Computed values

Task: estimate the r2SCAN result for tetragonal Sc4BiO5 (#119).
Answer: computed band gap 0.0 eV

Q: What does r2SCAN give for the (10-11) face of hexagonal La5Si3O13 (#176)?
A: The surface energy is 0.8 J/m².

Q: What does r2SCAN+U give for triclinic CrMg3Li6Ge2O12 (#1)?
A: The largest longitudinal piezoelectric strain coefficient is 15.1 pC/N, the largest transverse coefficient e31,f of a clamped film is 0.98 C/m², the hydrostatic piezoelectric coefficient is 2.8 pC/N and the largest piezoelectric shear coefficient is 18.4 pC/N.

Task: estimate the r2SCAN result for NiAs-type AlP (P63/mmc).
Answer: energy of formation -0.4 eV per atom
Experiment gives AlP (cubic, F-43m) a formation enthalpy of -164.4 kJ/mol (298 K).

Q: What does r2SCAN+rVV10 give for rhombohedral Gd2NaCsS4 (#166) (temperature: 300) (remark: without scattering by spins)?
A: The lattice thermal conductivity in its best direction at 300 K by the Boltzmann equation in r2SCAN is 4.35 W/(m K), the mean lattice thermal conductivity with one isotope of each element at 300 K by the Boltzmann equation in r2SCAN is 3.49 W/(m K), the lattice thermal conductivity along a at 300 K by the Boltzmann equation in r2SCAN is 4.35 W/(m K), the lattice thermal conductivity along b at 300 K by the Boltzmann equation in r2SCAN is 4.35 W/(m K) and the lattice thermal conductivity along c at 300 K by the Boltzmann equation in r2SCAN is 1.67 W/(m K).

Q: What does r2SCAN give for the (10-10) face of hexagonal OsW2N (#194)?
A: The surface energy is 3.0 J/m².

Q: What does Boltzmann equation in PET-MAD, on a structure that the potential relaxed and DFT didn't give for rhombohedral Sn4AcLa3O14 (#166) (temperature: 300)?
A: The mean lattice thermal conductivity at 300 K by the Boltzmann equation in a learned potential is 4.36 W/(m K), the lattice thermal conductivity in its best direction at 300 K by the Boltzmann equation in a learned potential is 4.94 W/(m K), the lattice thermal conductivity in its worst direction at 300 K by the Boltzmann equation in a learned potential is 4.07 W/(m K), the ratio of the best direction's lattice thermal conductivity to the worst's at 300 K by the Boltzmann equation in a learned potential is 1.22, the mean lattice thermal conductivity with one isotope of each element at 300 K by the Boltzmann equation in a learned potential is 4.37 W/(m K) and the mean width of the phonons, as a share of their frequency, at 300 K by the Boltzmann equation in a learned potential is 2.40 %.

Q: What does r2SCAN+rVV10 give for cubic TiRu2Ge (#225)?
A: The energy of formation is -0.8 eV per atom.

Task: estimate the r2SCAN+U result for TiWO5 (P4/n).
Answer: computed least direct gap 2.75 eV and computed band gap with spin-orbit coupling 2.63 eV

Task: estimate the r2SCAN result for orthorhombic AlPd3Y4 (#25).
Answer: net moment 0.0 μB per atom

Q: What does r2SCAN+U give for rhombohedral FeF4 (#167)?
A: The bulk modulus is 25 GPa.

Q: What does r2SCAN+rVV10 give for rhombohedral In3MgSb3Te (#160)?
A: The shear modulus is 18 GPa and the Young's modulus is 48 GPa.